Ti6PtSb (Pm-3), (312) surface by DFT-r2SCAN => work function 3.55 eV
Ti₆MnRu₅ (001) (Immm), nonmagnetic calculation by DFT-r2SCAN => work function 4.51 eV
YTh₂Si₂ (111) (P4/mbm) by DFT-r2SCAN => work function 3.61 eV
MnPtAl (P63/mmc), (11-20) surface by DFT-r2SCAN => work function 4.74 eV
TiIn (100) (P4/mmm) by DFT-r2SCAN => work function 3.65 eV
MnNi₂ (100) (I4₁/amd) by DFT-r2SCAN => work function 4.36 eV
Fe3Co7 (C2/m), (101) surface by DFT-r2SCAN => work function 4.85 eV
RbCu₂S₃ (010) (Cmcm) by DFT-r2SCAN => work function 2.65 eV
IrB₃ (101̄0) (P6₃/mmc) by DFT-r2SCAN => work function 4.72 eV
V₂Rh₅Si (201) (Pbam) by DFT-r2SCAN => work function 4.87 eV
Magnéli phase V₅O₉ (102̄) by r2SCAN+rVV10 => work function 4.97 eV
MnB₄ (101) (Pnnm) by DFT-r2SCAN => work function 4.92 eV